{"formula": "Sc-doped orthorhombic Pbcn HfO2 with 6.25% of cation sites doped and charge-compensating O vacancies on 1.56% of O sites", "case": "in-plane cell vectors of the polar phase's (001) plane scaled by 0% biaxial strain, own orientation of lowest energy, one special quasi-random Hf30Sc2O63 cell", "xc": "HSE06 on r²SCAN+rVV10 geometries", "remark": "not checked against measurements", "highest occupied level relative to that of the polar Pca2_1 film, aligned at the anions [eV]": -0.33, "lowest unoccupied level relative to that of the polar Pca21 film, aligned at the anions [eV]": 0.02}
{"formula": "t-Hf0.5Zr0.5O2:Ga (P42/nmc) with 12.5% Ga on the cation sublattice and 3.12% charge-compensating V_O on the O sublattice", "case": "in-plane cell vectors of the polar phase's (111) plane scaled by 0% biaxial strain, own orientation of lowest energy, one special quasi-random Hf14Zr14Ga4O62 cell", "xc": "HSE06 on r²SCAN+rVV10 geometries", "remark": "not checked against measurements; the tetragonal cell is distorted, and is tetragonal only on average", "highest occupied level relative to that of the polar Pca2_1 film, aligned at the anions [eV]": -0.02, "lowest unoccupied level relative to that of the polar Pca21 film, aligned at the anions [eV]": -0.06}
{"formula": "polar orthorhombic Hf0.5Zr0.5O2 (Pca2₁) with N on 3.12% of anion sites, charge-compensated by vacancies on 1.56% of O sites", "case": "in-plane cell vectors of the polar phase's (001) plane scaled by -2% biaxial strain, own orientation of lowest energy, one special quasi-random Hf16Zr16O61N2 cell", "xc": "HSE06 on r²SCAN+rVV10 geometries", "remark": "not checked against measurements", "highest occupied level relative to that of the polar Pca2_1 film, aligned at the anions [eV]": -0.02, "lowest unoccupied level relative to that of the polar Pca21 film, aligned at the anions [eV]": -0.05}
{"formula": "Sn-substituted Pca2₁ ZrO2, 6.25% of cation sites", "case": "in-plane cell vectors of the polar phase's (111) plane scaled by 0% biaxial strain, own orientation of lowest energy, one special quasi-random Zr30Sn2O64 cell", "xc": "HSE06 on r²SCAN+rVV10 geometries", "remark": "not checked against measurements", "highest occupied level relative to that of the polar Pca2_1 film, aligned at the anions [eV]": 0.00, "lowest unoccupied level relative to that of the polar Pca21 film, aligned at the anions [eV]": 0.00}